{"formula": "additional N atom in a-TiSi", "case": "averaged over cells, 50% occupancy of the most stable site in equilibrium with ideal N2 gas", "xc": "RPBE on rescaled r²SCAN geometries", "remark": "not checked against measurements; a site's energy may be too low, if the glass itself settled; a learned potential made the glass", "decadic logarithm of the 25 °C gas pressure in bars": -45.1, "decadic logarithm of the 100 °C gas pressure in bars": -34.2, "decadic logarithm of the 400 °C gas pressure in bars": -15.0}
{"formula": "additional O atom in a-WSi2", "case": "mean over cells, most stable site half filled in equilibrium with ideal triplet O2 gas", "xc": "DFT-r2SCAN", "remark": "not checked against measurements; the glass itself settled at a site, which makes this unsure; a learned potential made the glass", "decadic logarithm of the 25 °C gas pressure in bars": -93.2, "decadic logarithm of the 100 °C gas pressure in bars": -72.5, "decadic logarithm of the 400 °C gas pressure in bars": -36.0}
{"formula": "an extra O atom in amorphous Ta36Si14N50", "case": "mean over cells, most stable site half filled in equilibrium with ideal triplet O2 gas", "xc": "RPBE on rescaled r²SCAN geometries", "remark": "not checked against measurements; the glass itself settled at a site, which makes this unsure; a cell of the glass isn't fully settled; a learned potential made the glass", "decadic logarithm of the 25 °C gas pressure in bars": -105.6, "decadic logarithm of the 100 °C gas pressure in bars": -82.4, "decadic logarithm of the 400 °C gas pressure in bars": -41.4}
{"formula": "an extra F atom in amorphous Ru50Ta50", "case": "mean over cells, most stable site half filled in equilibrium with ideal F2 gas", "xc": "PBEsol on rescaled r²SCAN geometries", "remark": "not checked against measurements; a learned potential made the glass", "decadic logarithm of the 25 °C gas pressure in bars": -53.6, "decadic logarithm of the 100 °C gas pressure in bars": -41.0, "decadic logarithm of the 400 °C gas pressure in bars": -19.0}
{"formula": "an extra O atom in amorphous WN", "case": "mean over cells, most stable site half filled in equilibrium with ideal triplet O2 gas", "xc": "RPBE on rescaled r²SCAN geometries", "remark": "not checked against measurements; the glass itself settled at a site, which makes this unsure; a learned potential made the glass", "decadic logarithm of the 25 °C gas pressure in bars": -57.0, "decadic logarithm of the 100 °C gas pressure in bars": -43.5, "decadic logarithm of the 400 °C gas pressure in bars": -19.8}
{"formula": "additional Cl atom in a-Ta4N5", "case": "averaged over cells, 50% occupancy of the most stable site in equilibrium with ideal Cl2 gas", "xc": "RPBE on rescaled r²SCAN geometries", "remark": "not checked against measurements; a most stable site has a host atom moved to another place, and a lower one may have been missed; the glass itself settled at a site, which makes this unsure; a learned potential made the glass", "decadic logarithm of the 25 °C gas pressure in bars": 10.1, "decadic logarithm of the 100 °C gas pressure in bars": 10.0, "decadic logarithm of the 400 °C gas pressure in bars": 9.7}
{"formula": "additional O atom in a-W4N", "case": "mean over cells, most stable site half filled in equilibrium with ideal triplet O2 gas", "xc": "PBEsol on rescaled r²SCAN geometries", "remark": "not checked against measurements; the glass itself settled at a site, which makes this unsure; a most stable site has a host atom moved to another place, and a lower one may have been missed; a learned potential made the glass", "decadic logarithm of the 25 °C gas pressure in bars": -85.3, "decadic logarithm of the 100 °C gas pressure in bars": -66.1, "decadic logarithm of the 400 °C gas pressure in bars": -32.4}
{"formula": "additional H atom in a-Pd80Si20", "case": "averaged over cells, 50% occupancy of the most stable site in equilibrium with ideal H2 gas", "xc": "RPBE on rescaled r²SCAN geometries", "remark": "the same calculation in r2SCAN missed its lab check on diffusion barriers; a learned potential made the glass", "decadic logarithm of the 25 °C gas pressure in bars": 5.2, "decadic logarithm of the 100 °C gas pressure in bars": 5.4, "decadic logarithm of the 400 °C gas pressure in bars": 5.7}